Calculated properties

When IrS2 (space group Pbcn) is calculated with r2SCAN meta-GGA, the density is 8.48 g/cm³, the energy above competing phases is 111 meV/atom, the cohesive energy is 4.75 eV/atom and the states at Fermi level is 0.64 per eV per atom. In the lab, IrS2 (Pnma) shows a density of 8.43 g/cm³ (300 K) and a cohesive energy of 4.77 eV per atom. When CrO6V4 (space group C2/m, No. 12) is calculated with r²SCAN+U, the density is 5.13 g/cm³ and the energy above competing phases is 19 meV/atom. When LaO6Ta2 (space group Cmmm, No. 65) is calculated with r2SCAN meta-GGA, the density is 7.96 g/cm³, the energy above competing phases is 37 meV/atom, the cohesive energy is 7.39 eV/atom and the states at Fermi level is 0.29 per eV per atom. When Bi2Se2Te (space group Pnma, No. 62) is calculated with r²SCAN+rVV10, the density is 7.67 g/cm³, the energy above competing phases is 39 meV/atom and the cohesive energy is 2.95 eV/atom. Measurements on Bi2Se2Te (tetradymite structure, R-3m) find a density of 7.94 g/cm³ (from X-ray cell). When Cl2H5NV (space group Cmcm, No. 63) is calculated with r²SCAN+rVV10, the density is 2.21 g/cm³ and the cohesive energy is 3.43 eV/atom. We ran r2SCAN meta-GGA on TaMoB4 (space group P6/mmm) and found that its density is 9.93 g/cm³, its energy above competing phases is 129 meV/atom, its cohesive energy is 6.87 eV/atom and its states at Fermi level is 0.36 per eV per atom. We ran r2SCAN meta-GGA on TaTc2Zr (space group Fm-3m, No. 225) and found that its density is 11.66 g/cm³, its energy above competing phases is 6 meV/atom, its cohesive energy is 7.01 eV/atom and its states at Fermi level is 0.75 per eV per atom. When CsFe2O4 (space group P6322, No. 182) is calculated with r2SCAN meta-GGA, the density is 4.03 g/cm³, the energy above competing phases is 41 meV/atom and the cohesive energy is 4.67 eV/atom. We ran r²SCAN+rVV10 on Bi2Hf3S12Sc2 (space group P1, No. 1) and found that its density is 5.36 g/cm³, its energy above competing phases is 52 meV/atom and its cohesive energy is 5.22 eV/atom. We ran r2SCAN meta-GGA on MoN (space group P-6m2) and found that its density is 9.11 g/cm³, its cohesive energy is 5.69 eV/atom and its states at Fermi level is 0.43 per eV per atom. Measurements on MoN (hexagonal) find a density of 9.2 g/cm³ (298 K). We ran r²SCAN+U on Cl2Mn9O8 (space group P-4m2, No. 115) and found that its density is 4.02 g/cm³ and its energy above competing phases is 34 meV/atom. We ran DFT (PBE) on YRhGa (space group Pnma) and found that its density is 7.55 g/cm³, its energy above competing phases is -64 meV/atom, its cohesive energy is 5.06 eV/atom and its states at Fermi level is 0.62 per eV per atom. We ran r2SCAN meta-GGA on AlBaFeTe4 (space group Imm2, No. 44) and found that its density is 5.13 g/cm³, its energy above competing phases is 201 meV/atom and its cohesive energy is 3.45 eV/atom. We ran r2SCAN meta-GGA on S6ScTi3 (space group P1, No. 1) and found that its density is 3.38 g/cm³, its energy above competing phases is 29 meV/atom, its cohesive energy is 5.33 eV/atom and its states at Fermi level is 0.34 per eV per atom. When Ni3O6Zn2 (space group C2/m, No. 12) is calculated with r²SCAN+rVV10, the density is 6.31 g/cm³, the energy above competing phases is 99 meV/atom, the cohesive energy is 4.47 eV/atom and the states at Fermi level is 0.36 per eV per atom. When ScRu3Sn2 (space group P-3m1) is calculated with r2SCAN meta-GGA, the density is 9.99 g/cm³, the energy above competing phases is -38 meV/atom, the cohesive energy is 5.38 eV/atom and the states at Fermi level is 0.29 per eV per atom. We ran r2SCAN meta-GGA on La3MnFeS7 (space group P63) and found that its density is 4.55 g/cm³, its energy above competing phases is -12 meV/atom and its cohesive energy is 5.25 eV/atom. When YNi2Al3 (space group P6/mmm) is calculated with DFT (PBE), the density is 4.97 g/cm³, the energy above competing phases is 21 meV/atom, the cohesive energy is 4.64 eV/atom and the states at Fermi level is 0.51 per eV per atom. When Pt4Sb4Ti3 (space group I-42m, No. 121) is calculated with r2SCAN meta-GGA, the density is 9.98 g/cm³, the energy above competing phases is -139 meV/atom and the cohesive energy is 5.14 eV/atom. When RbCoO2 (space group C2/c) is calculated with r²SCAN+U, the density is 4.20 g/cm³. In the lab, RbCoO2 (orthorhombic, Pbca) shows a density of 4.46 g/cm³ (powder, directly measured, not X-ray density). When F6GaTi (space group P-1, No. 2) is calculated with r²SCAN+U, the density is 3.84 g/cm³ and the energy above competing phases is 0 meV/atom. We ran r2SCAN meta-GGA on CsGeIr2Sb (space group I4mm, No. 107) and found that its density is 8.86 g/cm³, its energy above competing phases is -17 meV/atom, its cohesive energy is 4.67 eV/atom and its states at Fermi level is 0.21 per eV per atom. We ran r²SCAN+rVV10 on AuBr3Hg (space group Cc, No. 9) and found that its density is 7.10 g/cm³, its energy above competing phases is 72 meV/atom and its cohesive energy is 2.10 eV/atom. We ran r²SCAN+U on Br6Cs7I5V2 (space group C2/m, No. 12) and found that its density is 3.85 g/cm³ and its energy above competing phases is 37 meV/atom. When Cl6K2Ni (space group Fm-3m, No. 225) is calculated with DFT (PBE), the density is 2.46 g/cm³, the energy above competing phases is -63 meV/atom and the cohesive energy is 2.86 eV/atom. We ran r²SCAN+rVV10 on HgIn2S4 (space group Fd-3m) and found that its density is 5.74 g/cm³, its energy above competing phases is -32 meV/atom and its cohesive energy is 3.27 eV/atom. Experimentally, it has a density of 5.79 g/cm³ (spinel). We ran r2SCAN meta-GGA on magnesium boron nitride (space group P63/m, No. 176) and found that its density is 2.33 g/cm³, its energy above competing phases is 20 meV/atom and its cohesive energy is 4.70 eV/atom. In experiments on Mg3BN3 (hexagonal, Mg3BN3(I), low-pressure phase, P63/mmc), the density is 2.4 g/cm³ (calculated from lattice parameters). When KCu4S4 (space group Imm2) is calculated with r2SCAN meta-GGA, the density is 4.25 g/cm³, the energy above competing phases is 65 meV/atom, the cohesive energy is 3.59 eV/atom and the states at Fermi level is 0.74 per eV per atom. We ran r2SCAN meta-GGA on BaO (space group F-43m) and found that its density is 4.90 g/cm³ and its cohesive energy is 5.10 eV/atom. Experiment gives BaO (halite, Fm-3m) a density of 6.09 g/cm³ (calculated from molar volume). Experiment gives BaO (rock salt, Fm-3m) a cohesive energy of 235 kcal/mol. When VBr2 (space group R-3m) is calculated with r²SCAN+rVV10, the density is 4.63 g/cm³, the energy above competing phases is -181 meV/atom and the cohesive energy is 3.91 eV/atom. In experiments on VBr2 (P-3m1), the density is 4.58 g/cm³ (298 K) and the cohesive energy is 3.81 eV per atom (heats of formation). We ran r²SCAN+rVV10 on Bi2Cl3GaTe3 (space group R-3, No. 148) (no spin) and found that its density is 5.94 g/cm³ and its cohesive energy is 2.88 eV/atom. When AuPdZnZr (space group P4/nmm, No. 129) is calculated with DFT (PBE), the density is 10.94 g/cm³, the cohesive energy is 4.08 eV/atom and the states at Fermi level is 0.65 per eV per atom.